Calculated properties

compound  symmetry  case  functional  remark  result
amorphous ternary oxide containing indium and gallium in a mole ratio of 1 to 1  -  O atom (bonded to 2 In and 2 Ga; 2.98 Å from the defect) at an O vacancy holding one H (charge +1; as H on metal; the missing O was bonded to 3 In and 1 Ga; nearest metals Ga at 1.8 Å, In at 2.3 Å, In at 2.4 Å, Ga at 3.2 Å and In at 3.3 Å)  r2SCAN  not checked against measurements; a learned potential made the glass; without the cell's charged background, about 0.2 eV higher per unit of positive charge; with the core hole its sign may differ  initial-state oxygen 1s core-electron binding energy minus its mean value in the film without defects 0.18 eV; defect-induced initial-state shift in the O 1s binding energy of the same atom 0.04 eV
ZrO2:Ba,Nb (3.12 and 6.25 cat%, respectively) in the monoclinic P21/c phase  -  stress-free, one quasi-random Zr29Nb2BaO64 cell  r2SCAN+rVV10  -  effective CN of O 3.3; mean bond length around O 2.137 angstrom
layered hexagonal (held flat) Al0.75Sc0.25N with Ga on 8.33% of the cation sites  -  clamped to the wurtzite phase's (0001) plane at 0% biaxial strain, one quasi-random Al32Sc12Ga4N48 cell  LDA  not checked against measurements  a 3.204 angstrom; lattice constant c 4.442 angstrom
one Na atom on suspended single-layer 1H-MoSe2 with one O substituting for Se on the upper side  -  at the transition state for passing through  r2SCAN+rVV10  -  shortest Na-Mo distance 2.51 angstrom; energy required to deform the sheet 5.42 eV
gas-phase reaction Al(C2H5)2Br → Al(C2H5)Br + C2H5  -  -  ωB97M(2)//PBE0-D3(BJ)  not checked against measurements  reaction enthalpy at 298 K 324.7 kJ/mol
reaction [Ru(H2O)6]²⁺ + C6H5N3 ⇌ [Ru(C6H5N3)(H2O)5]²⁺ + H2O in aqueous solution  -  ligand, in any protonation state: benzotriazole  PBE0-D3(BJ)/SMD//B3LYP-D4 with no outer waters  the same calculation in ωB97M-V/SMD missed its lab check; the method's mean absolute error on like measurements is 8.8 log units  binding constant expressed as log10 K at 25 °C 9.8
reaction Rh(Me-amd)(CO)2(g) → Rh(s) + 11/4 C(s) + CO2(g) + N2(g) + 9/4 CH4(g)  -  Me-amd: N,N'-dimethylacetamidinate  r2SCAN+rVV10//rev-vdW-DF2  this method missed its lab check, putting depositions too far uphill  electronic energy change of the reaction, ΔE -2.88 eV; Δ_rG at 200 °C, p_i = 1 bar for every gas -4.83 eV; Δ_rG at 300 °C, p_i = 1 bar for every gas -5.19 eV; Δ_rG at 400 °C, p_i = 1 bar for every gas -5.55 eV
(101) surface of α-cristobalite SiO2 with a single-silanol density of 4.9 nm⁻²  -  O atom (in a molecule with no bond to the surface; bonded to H and O; accepting an H bond from O) of intact adsorbed H2O2, coverage 0.61 per nm²  r2SCAN on r2SCAN+rVV10 geometries  -  Bader charge on O in the ground state -0.66 e
elementary step RhH(ads) → Rh(ads) + H(ads) on the Si-terminated (011) surface of MnP-type RhSi (axes b < a < c)  -  -  optB88-vdW//rev-vdW-DF2  the same calculation in rev-vdW-DF2 missed its lab check  forward activation barrier from the adsorbed reactant 0.59 eV
aqueous-phase scission of the germanium–silicon bond in GeF3-SiH3 (a molecular model for SiGe) by the OH⁻ ion  -  3 further explicit waters, etchant at 1 mol/L, associative path  DLPNO-CCSD(T)/CBS//B3LYP-D4 plus ωB97M-V/SMD solvation  this method missed its lab check; no saddle was found, so a constrained structure stands in for it; in ωB97M-V/SMD it lies below a neighboring minimum, so is no barrier from that side  ΔG at 25 °C from the separated reactants to the first transition state (Ge–O bond formation with hydrogen transfer) 34.1 kJ/mol
neutral Co atom interacting with a neutral Nb atom in vacuum  -  lowest electronic state found, the interaction energy over the bare nuclei's repulsion  scalar-relativistic r2SCAN  not checked against measurements  interatomic screening function at 0.6 Å separation 0.0370; interatomic screening function at 0.7 Å separation 0.0233; interatomic screening function at 0.8 Å separation 0.0147
monoclinic (P21/c) ZrO2 with Mn on 9.38% of the cation sites and compensating vacancies on 4.69% of the O sites  -  stress-free, one quasi-random Zr29Mn3O61 cell  HSE06  -  mean static dielectric constant at fixed strain 18.5; minimum principal static dielectric constant (clamped, constant strain) 16.3; intermediate principal clamped static permittivity ε^S 19.1; largest principal static dielectric constant at fixed strain 20.2
amorphous-phase InGaZnO4  -  O atom (bonded to 2 Ga and 1 Zn; 3.32 Å from the defect) at interstitial H (charge +1; as a hydroxyl; nearest metals In at 2.5 Å, Ga at 2.6 Å, Ga at 2.7 Å, Zn at 2.7 Å and In at 3.0 Å)  r2SCAN  such values missed their lab check; a learned potential made the glass  ¹⁷O quadrupole coupling constant (C_Q) 4.71 MHz; EFG asymmetry parameter η 0.30
rutile cell of 12 TiO2 formula units with 4 Ti replaced with Al and 2 O atoms removed  -  lowest arrangement found, stress-free, space group Pmma, the ideal rutile cell's axes a ≤ b, single domain at 0 K and fixed strain  LDA  the same calculation in r2SCAN+rVV10 missed its lab check; undoped rutile TiO2 comes out much too soft  lowest principal static k-value 19.1; intermediate principal component of the diagonalized static dielectric tensor 24.0; largest principal component of the total (electronic + ionic) static dielectric tensor 42.3
gas-phase reaction NbCl3 → NbCl2 + Cl  -  -  ωB97M-V//PBE0-D3(BJ)  not checked against measurements  bond-breaking enthalpy at 298 K 420.3 kJ/mol; ΔG_rxn at 298 K and 1 bar 385 kJ/mol; ΔG_rxn at 500 K and 1 bar 360 kJ/mol; ΔG_rxn at 700 K and 1 bar 335 kJ/mol
Mo(110) with a terrace Cl density of 5.4 per nm²  -  etch step *MoCl2 + *Cl → MoCl3(g) (the Mo is an adatom, and takes Cl from the terrace), 1.12 nm² cell  rev-vdW-DF2//r2SCAN+rVV10  not checked against measurements; the open-shell product is less sure  max_(i<j) (E_j − E_i) along the reaction path, including desorption 5.25 eV
neutral He atom interacting with a neutral Ta atom in vacuum  -  lowest electronic state found, relative to the separate atoms  scalar-relativistic Hartree-Fock  not checked against measurements  interatomic potential energy U(r) at r = 0.1 Å 9051.2 eV; interatomic potential energy U(r) at r = 0.125 Å 6194.7 eV; interatomic potential energy U(r) at r = 0.15 Å 4436.0 eV; interatomic potential energy U(r) at r = 0.2 Å 2462.1 eV; interatomic potential energy U(r) at r = 0.25 Å 1488.9 eV; interatomic potential energy U(r) at r = 0.3 Å 968.4 eV
bilayer α-In2Se3 with AcBbA BcCaB stacking (tetrahedral sides facing each other)  -  sites lettered from the bottom, anions in capitals  r2SCAN+rVV10  not checked against measurements; a layer's own planes slip at some shifts, so it may keep its form only by symmetry  E_VBM − E_vac(top) at 0.30 of the way from Γ to M -6.703 eV; layer 1 character of the valence-band maximum (bottom layer = 1) 32 %; layer 2 character of the valence-band maximum (bottom layer = 1) 68 %; Γ-point CB edge position vs. top vacuum level -5.773 eV; layer-projected weight of the conduction band minimum (CBM) on layer 1 from the bottom 48 %; layer-projected weight of the conduction band minimum (CBM) on layer 2 from the bottom 52 %
rock salt AlN with Mg on 8.33% of the cation sites and Si on 8.33% of the cation sites  -  stress-free, one quasi-random Al40Mg4Si4N48 cell  r2SCAN+rVV10  this method missed its lab check  relative energy (wurtzite phase = 0) 292.3 meV per formula unit
[Ru(NO3)(OH)(H2O)4]⁰(aq)  -  octahedral, singlet, ligand bound by 1 O; ligand, in any protonation state: nitrate  B3LYP-D4/C-PCM with no outer waters  -  bond length between Ru and the ligand O atom 2.115 angstrom; bond distance between ruthenium and the hydroxyl oxygen 2.059 angstrom; r_min(Ru–O_water) 2.139 angstrom; longest Ru–OH2 bond length 2.149 angstrom
5-atom Mo cluster on bare Si0.5Ge0.5(100), with buckled dimers (p(2×2))  -  unreacted with the surface  r2SCAN+rVV10  this method missed its lab check; may include a change of the surface itself; an atom lies within the surface; rests on an intact structure that is metastable against reacting with the surface; the flat form isn't level  energy of the heaped or upright form less the flat-lying form -1.09 eV
cubic Si  Fd-3m  Ga on Si's site at the 90° Shockley partial, Burgers vector 1/6⟨112⟩, line along ⟨110⟩, glide plane (111), core structure: glide set, with the double-period reconstruction, one defect per 15.4 Å of line  HSE06 on r2SCAN geometries  the same calculation in r2SCAN missed its lab check  E_b to the dislocation (E_b > 0 attractive), E_F − E_VBM = 0.09 eV 0.41 eV; E_b to the dislocation (E_b > 0 attractive), E_F − E_VBM = 0.97 eV 0.41 eV
tetragonal PbTiO3(001) thin film (space group P4mm) with platinum (001) top and bottom electrodes shorted together  -  17 cation planes thick, ending in PbO, fcc Pt strained to fit the film, abrupt single-domain model  LDA on r2SCAN+rVV10 geometries  not checked against measurements  out-of-plane electric field in the film (negative when opposite to the polarization) -1.2 MV/cm
HfO2(-111) (monoclinic, clean surface)  -  F atom (bonded to S, and to Hf of the surface) of intact adsorbed SF6, coverage 0.76 per nm²  r2SCAN on r2SCAN+rVV10 geometries  less sure, as electrons probably drifted into a level that the hole pulls down  QTAIM charge of F in the presence of the core hole, including the hole's charge 0.02 e; change in adsorbate Bader electron population from the ground state to the core-hole state (overestimates electron transfer) 0.15
hydroxylated (001) face of monoclinic-phase ZrO2 bearing 7.5 bridging OH groups per square nanometer  -  surface Zr atom (bonded to 6 O, and to O of the adsorbate; 1.1 Å below the adsorbate-free surface's top heavy atom) beside the adsorbed product of the step O-H* + MoO2Cl2 → O-MoO2Cl* + HCl, coverage 0.93 per nm²  r2SCAN ΔSCF on r2SCAN+rVV10 geometries  its lab check passed, but had no case like this; its calibration, in a metal, may not carry over; the product may have lower forms; less sure for a transition metal in a compound  Zr 3d5/2 XPS peak position on a binding-energy scale zeroed at the adsorbate-free surface's vacuum level and calibrated with one measured line 186.50 eV
conversion of adsorbed Ta(CH3)3Cl2 and adsorbed Al(CH3)2Cl into adsorbed Ta(CH3)3Cl and adsorbed Al(CH3)2Cl2 on Al-terminated Al3Ta(110)  -  -  harmonic transition-state theory on RPBE//rev-vdW-DF2  an adsorbed state has a lower form, perhaps behind a barrier; only an estimate, as no saddle converged; further bonds break past the saddle  base-10 logarithm of the per-site forward rate constant in s⁻¹ at 200 °C and unit coverages 1.0; base-10 logarithm of the per-site forward rate constant in s⁻¹ at 300 °C and unit coverages 3.1; base-10 logarithm of the per-site forward rate constant in s⁻¹ at 400 °C and unit coverages 4.6
amorphous In-Ga-Zn oxide (In:Ga:Zn = 2:2:1)  -  Ga atom (bonded to 4 O at 1.80 to 1.90 Å), defect-free, quenched sample 3  r2SCAN  such values missed their lab check; a learned potential made the glass  ⁷¹Ga quadrupolar coupling constant C_Q -21.2 MHz; EFG asymmetry parameter η 0.49
gaseous AlHEt2  -  name: diethylhydridoaluminium  ωB97M-V without VV10//ωB97X-D3(BJ)  not checked against measurements  mean electronic polarisability at zero frequency 11.8 Å³
polar orthorhombic (Pca21) Hf0.5Zr0.5O2 with Ta on 6.25% of the cation sites and N on 3.12% of the anion sites  -  stress-free, one quasi-random Hf15Zr15Ta2O62N2 cell, single domain, axis 1 the long one and 3 along the polarization as counted from fluorite  r2SCAN  not checked against measurements  d33 -1.3 pm/V; d31 -4.5 pm/V; d32 -2.2 pm/V; d15 -4.4 pm/V; d24 7.8 pm/V; d33,f (clamped film, along c) -3.25 pm/V
lone tungsten (W) atom on free-standing pristine monolayer 1H-WSe2, lattice stretched 6% in both in-plane directions  -  -  r2SCAN+rVV10  not checked against measurements  barrier to cross the sheet from its most stable binding site 3.09 eV
In2O3 (Ia-3) with Sb on 6.25% of the In sites (1.9×10²¹ cm⁻³)  -  periodic array of neutral dopants, site beside 6 O, at the undoped r2SCAN lattice, no spin-orbit coupling  HSE06 on r2SCAN geometries  not checked against measurements  ΔE_V on doping (host-core aligned) -0.068 eV; spectral weight retained by the valence band edge 95 %; Sb share of the VB edge 0.3 %
second intermediate in the aqueous cleavage of the Si-O bond of Si(OH)3-OSiH3 (a cluster model of SiO2) by water (helped by H2SO4)  -  3 further explicit waters, etchant at 1 mol/L, its parts already together, associative path; at this point: adduct  ωB97M-V/SMD//B3LYP-D4  -  WBI(Si–O_leaving) 0.33; IAO net charge q(Si) of the central atom 1.89 e; charge of the departing O atom in the intrinsic atomic orbital basis -0.85 e